{"formula": "hydroxylated α-cristobalite SiO2(101) (single silanols, 4.9 OH/nm²)", "case": "adsorbed product of the step O-Hf(C5H5)(NMe2)(OH)* + H2O → O-Hf(C5H5)(OH)2* + HNMe2 (earlier: HfCp(NMe2)3 binds at O-H and loses NMe2 as HNMe2, then H2O replaces the grafted group's NMe2 with OH, releasing HNMe2), surface coverage 0.61 nm⁻²", "xc": "r²SCAN on r²SCAN+rVV10 geometries", "remark": "the product may have lower forms", "ΔE_vac relative to the adsorbate-free surface [eV]": -0.44}
{"formula": "amorphous Al2O3 with a surface OH density of 7.2 nm⁻²", "case": "intact adsorbed HfBr4, surface coverage 0.90 nm⁻²", "xc": "r²SCAN on r²SCAN+rVV10 geometries", "remark": "one small patch, and a learned potential made the glass; the surface is metastable, as it has a lower form; a bond of the surface opens", "ΔE_vac relative to the adsorbate-free surface [eV]": 1.58}